Simulation summary

Q: What does HSE06 hybrid DFT give for the (11-20) surface of Ru3Ir (space group P-6m2) (4.0 Å film) (remark: doubtful: it includes the strain energy of another functional's geometry)?
A: The surface energy is 3.46 J/m2.

Q: What does r2SCAN+D4+SOC give for a bismuth(III) fluoride(1 0 0) slab (space group Cmcm) (slab thickness = 9.5 Å) (remark: doubtful: it includes the strain energy of another functional's geometry)?
A: The surface energy is 0.59 J/m2.

Task: estimate the r2SCAN meta-GGA result for the (11-20) surface of NbV2C2 (space group R-3m) (9.0 Å film).
Answer: surface energy 3.29 J/m2

Q: What does r2SCAN meta-GGA give for the (11-20) surface of BaIrPdO6 (space group P312) (10.5 Å film) (remark: doubtful: it includes the strain energy of another functional's geometry)?
A: The surface energy is 1.16 J/m2.

Q: What does r2SCAN meta-GGA give for the (101) surface of Mg5Y (space group P4/mmm) (6.7 Å film)?
A: The surface energy is 0.93 J/m2.

Q: What does DFT (PBEsol) give for the (110) surface of Ti2Ru3Al (space group P4/mmm) (8.6 Å film)?
A: The surface energy is 2.73 J/m2.

Task: estimate the MACE-MPA-0 (machine-learned potential) result for a CoSmGe(1 0 0) slab (space group Pnma) (slab thickness = 3.6 Å).
Answer: surface energy 1.22 J/m2

Q: What does DFT (PBEsol) give for a Mo$_{2}$Ta$_{5}$(1 0 0) slab (space group I4/mmm) (slab thickness = 6.4 Å)?
A: The surface energy is 3.35 J/m2.

Q: What does HISS give for a Ga$_{2}$Ag$_{3}$(10$\bar{1}$1) slab (space group R$\bar{3}$) (slab thickness = 12.0 Å) (remark: doubtful: it includes the strain energy of another functional's geometry)?
A: The surface energy is 0.50 J/m2.

Q: What does DFT (PBEsol) give for an AgPd$_{2}$Sc$_{2}$(1 0 0) slab (space group P4/mbm) (slab thickness = 11.0 Å)?
A: The surface energy is 1.56 J/m2.

Task: estimate the r2SCAN meta-GGA result for a Tl$_{2}$TeCl$_{2}$Br$_{4}$(0 0 1) slab (space group C2/m) (slab thickness = 12.1 Å).
Answer: surface energy 0.07 J/m2

Q: What does BEEF-vdW give for a Rh$_{2}$Mo(1 0 0) slab (space group Pnma) (slab thickness = 4.7 Å) (remark: doubtful: it includes the strain energy of another functional's geometry)?
A: The surface energy is 2.47 J/m2.

Q: What does r2SCAN meta-GGA give for a Hf$_{2}$CN$_{4}$(11$\bar{2}$0) slab (space group P$\bar{3}$m1) (slab thickness = 8.8 Å)?
A: The surface energy is 1.51 J/m2.

Task: estimate the DFT (PBEsol) result for a SnInCu(1 0 0) slab (space group P4/nmm) (slab thickness = 11.2 Å).
Answer: surface energy 0.72 J/m2

Q: What does PET-OMat-S (machine-learned potential) give for a Co$_{4}$RuSi$_{5}$(1 0 1) slab (space group P4/mmm) (slab thickness = 11.1 Å)?
A: The surface energy is 1.73 J/m2.

Task: estimate the HSE06 hybrid DFT result for a Zn$_{2}$CdMgSe$_{4}$(0 1 0) slab (space group Cm) (slab thickness = 4.1 Å).
Answer: surface energy 0.29 J/m2

Q: What does r2SCAN+rVV10 give for an In$_{3}$AuCo(11$\bar{2}$0) slab (space group P3m1) (slab thickness = 6.7 Å)?
A: The surface energy is 1.10 J/m2.

Task: estimate the HSE03 result for a ZnPd$_{6}$Si(1 0 0) slab (space group I4/mmm) (slab thickness = 8.1 Å) (remark: doubtful: it includes the strain energy of another functional's geometry).
Answer: surface energy 1.26 J/m2

Task: estimate the MACE-MPA-0 (machine-learned potential) result for the (11-20) surface of Cd3ZnSTe3 (space group R3m) (4.4 Å film).
Answer: surface energy 0.14 J/m2

Q: What does HISS give for the (11-20) surface of CaNiSi2 (space group P63/mmc) (5.8 Å film) (remark: doubtful: it includes the strain energy of another functional's geometry)?
A: The surface energy is 1.19 J/m2.

Task: estimate the r2SCAN meta-GGA result for an In$_{2}$CuLa(0 0 1) slab (space group Cmcm) (slab thickness = 10.9 Å).
Answer: surface energy 1.03 J/m2

Q: What does mBEEF give for a ZrInAgTe$_{3}$(0 1 0) slab (space group P2$_{1}$/m) (slab thickness = 4.1 Å) (remark: doubtful: it includes the strain energy of another functional's geometry)?
A: The surface energy is 0.15 J/m2.

Task: estimate the rigid-ion Morse (force field) result for the (11-20) surface of MgZn2O3 (space group P-3m1) (7.5 Å film).
Answer: surface energy 1.96 J/m2

Task: estimate the PET-OMat-S (machine-learned potential) result for a MnSc$_{2}$Ge$_{2}$(1 0 0) slab (space group P4/mbm) (slab thickness = 9.8 Å) (remark: not the ground state).
Answer: surface energy 1.59 J/m2